- RhCs2F4Cl2 (100) (I4/mmm), 10.4 Å film: r²SCAN+D3(BJ)-ATM largest local spin magnetic moment μ_spin 0.664 μB
- In3Sc2Sr (P4/mmm): MACE-MPA-0 (machine-learned potential) volume 26 Å³/atom
- Ag2Au2Mg3 (0001) (R-3m), 6.7 Å film: HISS computed band gap 0.0 eV
- BiGa4In (P6/mmm): hybrid DFT (HSE06) computed band gap 0.0 eV